DFT results

When the reaction O-H* + Hf(NMe2)4 → O-Hf(NMe2)3* + HNMe2 (Hf(NMe2)4 = tetrakis(dimethylamido)hafnium) at a full inhibitor layer of HCOOH (bound by HCOOH + OH* → CHO2* + H2O; 4.1 per nm²), less one molecule per cell, on amorphous SiO2 with 4.1 OH per nm² (1.45 nm² cell, gas at 10 Pa) is calculated with transition-state theory on ωB97M-V//r2SCAN+rVV10 (remark: not checked against measurements; from a constrained structure, not a true saddle; one patch of a glass that a learned potential made; the slab has a lower form; with estimated vibrations), the lg(r_net / s⁻¹) per site, competing pathways excluded, T = 150 °C is 4.1, the lg(r_net / s⁻¹) per site, competing pathways excluded, T = 250 °C is 3.6 and the lg(r_net / s⁻¹) per site, competing pathways excluded, T = 350 °C is 2.3.